DFT results

formula  symmetry  system  functional  remark  result
Mg2SeI2  -  S at the Se position in a sheet, 1 in 7  GGA-PBEsol  -  ionization potential 6.09 eV
orthorhombic Sc2RhGa8  Cmmm  Hf at the Sc position, 1 in 6  LDA  doubtful: it includes the strain energy of another functional's geometry  substitution energy 0.66 eV